Calculated properties

gaseous Ru(acac)2⁺, quartet, cation of: bis(acetylacetonato)ruthenium / ωB97X-D3(BJ) / Ru–O interatomic distance (central atom to ligand): 1.940 Å / θ$_{min}$(O–Ru–O): 88 deg / largest oxygen–ruthenium–oxygen bond angle: 180 deg
gaseous RuOBr⁻, quintet, anion of: bromooxoruthenium / ωB97X-D3(BJ) / distance between the ruthenium and oxygen atoms: 1.754 Å / distance between the ruthenium and bromine atoms: 2.552 Å / Br–Ru–O interatomic angle: 180 deg
gas-phase reaction RuCp2 + Si(OH)(NH2)3 → Ru(OSi(NH2)3)Cp + CpH, second reactant: a molecular model of a silanol on nitride; surface modeled: silicon nitride / ωB97X-D3(BJ) (remark: the new group bends back onto the metal, which a surface may not allow) / length of the new ruthenium–oxygen bond in the first reaction product: 2.01 Å / MBO(Ru–O) for the new bond in the first product: 0.57 / Hirshfeld charge q(Ru) in the first product: 0.34 e